Computed values

[OFR2] RhNiF6 (R-3): maximum spin magnetic moment on a single atom = 1.732 Bohr magnetons
[PBEsol] ScYSe2 (P4/mmm), chlorine dopant on a selenium site (ClSe) (next to 2 Sc and 4 Y), 1 in 16: DOS near E_F (about ±0.4 eV) = 0.610 states/eV per atom
[PBEsol] SnSi2N4 (P21/m): electron effective mass m* = 0.40 m₀
[LDA] AgYOSe (R-3m), (11-20) slab, 9.9 Å film: E_vac − E_VBM = 5.2 eV
[HSE06] HfTa4Nb5 (P4/mmm), (110) surface, 9.3 Å film: electron work function = 4.8 eV
[PET-OMat-S (machine-learned potential)] GaSc2Te (Cmcm): lowest zone-center optical phonon frequency (negative if imaginary) = 55.48 1/cm
[SCAN+rVV10] WCl2Br2 (Immm), neutral bromine vacancy (VBr) (site 1 of 2), 30-atom cell: calculated energy gap between occupied and unoccupied states = 0.000 eV
[PET-OMAD-S (machine-learned potential)] Ca2Rh2SnSiN2 (P21/m): average volume per atom = 17 Å³/atom